substitutional Cu on the Nb site in amorphous NbN (mean over sites) was studied in RPBE on r²SCAN geometries (remark: not checked against measurements; a learned potential made the glass; some hops differ from the host atom's; some hops end in hardly any well; only 2 sites gave a value; sites were chosen for an easy hop of the host's atom), where its activation energy of the vacancy hop relative to that of Nb itself (difference in barriers minus vacancy binding) equals -2.09 eV.
Within RPBE, an hcp Ru(0001) – FeB-type HfSi(010) heterointerface (listed from the bottom up, matched at 12:2 surface cells, strained by up to 1.7%, each crystal's close-packed rows turned from the last one's by 1°) (remark: the same calculation in r2SCAN missed its lab check; an idealized interface) is found to have a work of adhesion of HfSi on Ru of 3.21 J m-2.
the gas-phase dissociative ionization e⁻ + InMeEt → InEt + CH3⁺ + 2 e⁻ was studied in B2GP-PLYP-D3(BJ)//ωB97X-D3(BJ) (remark: not checked against measurements), where its 0 K thermochemical threshold energy equals 10.83 eV.
the gas-phase dissociation TeH(SiMe3) → Te(SiMe3) + H was studied in B2GP-PLYP-D3(BJ)//ωB97X-D3(BJ) (remark: not checked against measurements), where its bond strength (BDE, 0 K) equals 2.65 eV.
the gas-phase dissociative ionization e⁻ + V(SiH3)3 → V(SiH3)2 + SiH3⁺ + 2 e⁻ was studied in CCSD(T)//ωB97X-D3(BJ) (remark: not checked against measurements; some of this molecule's thresholds have a large triples correction), where its 0 K thermochemical threshold energy equals 9.86 eV.
The band of the Si-H stretch of SiH bonded to Ru and three Si (one mode per cell) at the reacting site after the step Si-H* + RuCp2 → Si-Ru(C5H5)* + CpH on Si(100)-(2×1), with one H on each dimer atom (1.2 nm² cell) was studied in rev-vdW-DF2 (remark: the product may have lower forms), where its mean bond distance of the stretching bonds equals 1.527 Å.
Within r²SCAN+rVV10, one Ne atom in a-Nb2O5 (remark: not checked against measurements; a learned potential made the glass) is found to have a median lowest-site insertion energy E_ins (5 cells, free-gas reference, negative = bound) of -0.15 eV and a zero-point-corrected solution energy at the lowest-energy site (gas-phase reference, negative when bound, median over 5 cells) of -0.14 eV.
Within r²SCAN+rVV10, (0001)-oriented wurtzite AlN between short-circuited oxygen-terminated RuO2(101) electrodes (8 cation planes thick, rutile RuO2 strained to fit the film, single domain, at the interface that the polarization points away from) (remark: not checked against measurements; an electrode reconstructed; an interface reacted) is found to have an areal density of N-N bonds of 2.0 per nm², a shortest length of N-N bonds of 1.18 Å and a mean length of N-N bonds of 1.18 Å.
Within transition-state theory on ωB97M-V//r²SCAN+rVV10, bis(ethylcyclopentadienyl)ruthenium adsorbed on a full inhibitor layer of (dimethylamino)trimethylsilane (bound by SiMe3(NMe2) + H* → SiC3H9* + C2H7N; 2.5 per nm²) on amorphous HfO2 with 6.7 OH per nm² (1.19 nm² cell) (remark: not checked against measurements; one patch of a glass that a learned potential made; with estimated vibrations) is found to have an activation energy of non-dissociative desorption at 250 °C (Arrhenius) of 0.93 eV, a common logarithm of k_des in s⁻¹ for the molecularly adsorbed species leaving intact at 150 °C of 7.2, a common logarithm of k_des in s⁻¹ for the molecularly adsorbed species leaving intact at 250 °C of 9.3 and a common logarithm of k_des in s⁻¹ for the molecularly adsorbed species leaving intact at 350 °C of 10.7.
A native Si interstitial (Si_i) in zinc-blende Si0.5Ge0.5 (#216) (an ordered alloy, charge +2, Td symmetry, local vibrational mode: the highest of 2 found about its light atoms, mostly of atoms other than the defect's Si, 3-fold degenerate) was studied in HSE06 at r²SCAN's lattice (remark: further local modes may be missing), where its harmonic frequency calculated in the 64-atom host supercell with one k-point equals 431 1/cm.
Within B3LYP-D4/C-PCM with no outer waters, aqueous [FeF(H2O)5]⁺ (octahedral, quintet) is found to have a Fe–F bond distance of 1.920 Å, a length of the shortest Fe–OH₂ bond of 2.195 Å and a longest Fe–O(H2O) bond of 2.211 Å.
Within DD-PBE0, the fluorine-on-oxygen substitutional defect in amorphous indium-gallium-zinc oxide (In:Ga:Zn molar ratio of 3:2:1) (at an O site originally bonded to Ga at 1.98 Å, Ga at 2.11 Å, In at 2.12 Å, In at 2.19 Å) (remark: a learned potential made the glass; not checked against measurements; one site in one model) is found to have an E_c − ε(+/-) of -0.63 eV.
Within r2SCAN, a free-standing 0.47 nm diameter [111] nanowire of Au (Fm-3m) (7 atoms per repeat) (remark: this method missed its lab check on elements' work functions) is found to have a work function of 5.38 eV.
electron-impact dissociative attachment of GeHI2 gas forming GeI2 and H⁻ was studied in B2GP-PLYP-D3(BJ)//ωB97X-D3(BJ) (remark: not checked against measurements), where its 0 K thermochemical threshold energy equals 0.91 eV.
the gas-phase protolysis Ir(EtCp)(cod) + CH3OH → Ir(CH3O)(cod) + EtCpH (EtCpH: 1-ethylcyclopentadiene, cod: 1,5-cyclooctadiene) was studied in PBE0-D3(BJ)//ωB97X-D3(BJ) (remark: the same calculation in ωB97M-V missed its lab check on transition metals' reaction enthalpies), where its 298 K reaction enthalpy equals 190.8 kJ mol⁻¹.
Within ωB97M-V//ωB97X-D3(BJ), the gas-phase dissociation AlH(OSiMe3)⁻ → AlH⁻ + OSiMe3 (remark: not checked against measurements) is found to have a ΔE of dissociation at 0 K of 5.35 eV.
Within rev-vdW-DF2, adsorbed N atom on O-precovered Rh(111), O precoverage 9.9 × 10¹⁴ cm⁻² (1.01 nm² cell) (remark: the layer rearranges into a higher form than its reference, and a lower one may exist; the search may have missed a lower arrangement of the layer) is found to have an adsorbate net charge from Bader charge analysis of -0.62 e, a ΔWF on adsorption of -0.03 eV and a highest adsorbate normal-mode frequency (harmonic approximation) of 554 1/cm.
Within harmonic transition-state theory on optB88-vdW//rev-vdW-DF2, breakdown of Co(CH2CHCH2)(CO)2 already adsorbed on Co/Si-terminated CoSi(100) into Co(CH2CHCH2)(CO)* and CO* (remark: the same calculation in rev-vdW-DF2 missed its lab check on barriers; the barrier may be too low, as DFT didn't follow the whole path) is found to have a log10 k_fwd (s⁻¹) at 200 °C of 10.5, a log10 k_fwd (s⁻¹) at 300 °C of 10.9, a log10 k_fwd (s⁻¹) at 400 °C of 11.2 and a log10 of the reverse rate constant in s⁻¹ at 300 °C, per site at unit coverages of 6.0.
Within r²SCAN-D4//ωB97X-D3(BJ), the reactant complex of the gas-phase ligand exchange Ru(MeCp)2 + AlH3 → RuH(MeCp) + AlH2(MeCp) (singlet) (remark: not checked against measurements) is found to have a ΔH_298 with respect to the isolated reactants of -45.6 kJ mol⁻¹.
Within B2GP-PLYP-D3(BJ)//ωB97X-D3(BJ), the gas-phase dissociative electron attachment e⁻ + GaMe(OtBu) → Ga(OtBu) + CH3⁻ (remark: not checked against measurements) is found to have a 0 K thermochemical threshold energy of 0.91 eV.
The reaction Si2H6(g) → Si2H5* + H* (dissociative adsorption) at the two atoms of one dimer (bare Si and bare Si) on clean Si(001)-2×1, with one C atom just under the site (2.36 nm² cell) was studied in transition-state theory on RPBE//r²SCAN+rVV10 (remark: r2SCAN+rVV10 missed its lab check on barriers), where its log₁₀ of the rate of crossing the barrier from the gas, per free site, in s⁻¹, at p = 1 Torr and T = 400 °C equals -0.8, its log₁₀ of the rate of crossing the barrier from the gas, per free site, in s⁻¹, at p = 1 Torr and T = 600 °C equals -0.2, its log₁₀ of the rate of crossing the barrier from the gas, per free site, in s⁻¹, at p = 1 Torr and T = 800 °C equals 0.2 and its log₁₀ of the rate of crossing the barrier from the gas, per free site, in s⁻¹, at p = 1 Torr and T = 1000 °C equals 0.5.
Y4RuCd (#216) (r2SCAN structure) was studied in LAK, where its ballistic-limit conductance per cross-sectional area, current crossing the (001) plane equals 0.111 ×10¹⁵ S/m², its ballistic-limit conductance per cross-sectional area, current crossing the (110) plane equals 0.112 ×10¹⁵ S/m² and its ballistic-limit conductance per cross-sectional area, current crossing the (111) plane equals 0.112 ×10¹⁵ S/m².
the oxidation of the Si–Ge linkage in the SiGe model compound SiHF2–GeH3 with AcOOH in H2O (3 further explicit waters, etchant at 1 mol/L, multistep oxidation) was studied in ωB97M-V/SMD//B3LYP-D4 (remark: this method missed its lab check; ωB97M-V's barriers for Ge and SiGe are far above those from measured etch rates), where its Gibbs free energy barrier at 25 °C (largest rise from the reactants or any preceding minimum) equals 48.9 kJ mol⁻¹, its log10 k (Eyring, per bond, k in s⁻¹, 25 °C, 1 M etchant) equals 4.2 and its log_10 of the second-order transition-state theory rate constant per bond in M⁻¹ s⁻¹ (25 °C, dilute limit) equals 4.2.
the gas-phase reaction Rh(C5Me5)(chd) + NH3 → Rh(NH2)(chd) + C5Me5H (chd: 1,3-cyclohexadiene) was studied in transition-state theory on r²SCAN-D4//PBE0-D3(BJ) (remark: not checked against measurements; the saddle lies below the separated products; the barrier from the reactants' complex may be much higher), where its log10(k′/s⁻¹), with k′ the pseudo-first-order rate constant at 100 Pa co-reactant and 200 °C equals -15.9, its log10(k′/s⁻¹), with k′ the pseudo-first-order rate constant at 100 Pa co-reactant and 300 °C equals -12.8 and its log10(k′/s⁻¹), with k′ the pseudo-first-order rate constant at 100 Pa co-reactant and 400 °C equals -10.6.
the reaction cyclo[C(C(C)(CH2))CHCHC(CO)CHCH]* → cyclo[C(C(C)(CH2))CHCHCCHCH]* + CO* on Ru(10-11) was studied in RPBE//rev-vdW-DF2 (remark: not checked against measurements), where its ΔE of reaction with adsorbates at infinite separation equals -0.12 eV.
Within r2SCAN, amorphous Si3N4 with one added Na atom (charge +1, mean over cells' lowest sites) (remark: this method missed its lab check; a learned potential made the glass; the guest binds to a flaw of the glass in some cells) is found to have a distance between Na and the closest atom of 2.32 Å.
gaseous Si(O)HMe (name: hydrido(methyl)oxosilicon) was studied in PBE0-D3(BJ)//ωB97X-D3(BJ) (remark: not checked against measurements), where its vertical ionization energy equals 10.12 eV, its adiabatic electron affinity E_ea equals 0.62 eV and its VDE (anion) equals 1.47 eV.
Within rev-vdW-DF2, Ir(CH2CHCHCH2)_ads on iridium (111) (remark: this method missed its lab check) is found to have a reaction energy of formation from solid iridium, gaseous CH4 and gaseous H2 of 3.75 eV.
Within HSE06, an O vacancy near the interface of Al2O3 on cation-terminated In0.5Ga0.5As(001) (0.8 Å into the amorphous Al2O3 from interface 2, the lower cation-terminated (001) face of In0.5Ga0.5As against Al2O3, at a site bonded to 1 Al + 1 Ga + 1 In) (remark: one site in one model; one charge is only metastable; includes a wider rearrangement of the stack; this method missed its lab check; includes rebonding) is found to have a 1D configuration coordinate offset ΔQ, charge states 0/-2 of 12.7 amu^½ Å.
Within r²SCAN+rVV10, a (10-10) slab in vacuum with 6 cation layers cleaved from bulk wurtzite ZnO (space group P6_3mc) (2×1 cell, with 2 H2O taken up on each face per 34 Å² cell) (remark: not checked against measurements) is found to have a ⟨M–OH⟩ bond length for surface OH shared by 3 metal centers of 2.03 Å, an average Bader charge of surface OH bonded to 3 cations of -0.65 e, an average M–H2O bond length for surface H2O coordinated to 1 cation of 2.02 Å and a mean net Bader charge of H2O attached to 1 cation at the surface of 0.02 e.
Within r2SCAN, an In atom (bonded to 6 O; 3.11 Å from the defect) at interstitial H (charge -1; as H on metal; nearest metals Zn at 1.6 Å, Zn at 1.7 Å, Ga at 3.0 Å, In at 3.1 Å and Zn at 3.1 Å) in amorphous InGaZnO4 of low density (5.24 g/cm³) (remark: such values missed their lab check, which had only other elements; a learned potential made the glass; usually not the lowest form at this charge; includes a lasting rearrangement of the glass; the sign means little, as η is near 1) is found to have a C_Q(¹¹⁵In) of 212 MHz and a quadrupolar asymmetry of 0.92.
Within TASK on r²SCAN geometries, W-substituted InGaZnO4 (R3m, 11.1% of the In sublattice, 1.4×10²¹ cm⁻³) (crystal with Ga and Zn in separate layers, periodic array of neutral dopants, at the undoped r2SCAN lattice, site symmetry m, no spin-orbit coupling) (remark: not checked against measurements; one dopant per cell can't show mixed charge states; dopant states pin the Fermi level, so the carrier count is an estimate) is found to have a number of conduction-band electrons per donor of 0.17.